* Ca4ZrN3 (space group P2_1/m): r2SCAN ρ 3.12 g cm⁻³, signed distance to the hull of all other phases (positive above) 48 meV/atom, cohesive energy (E_coh) 4.72 eV atom⁻¹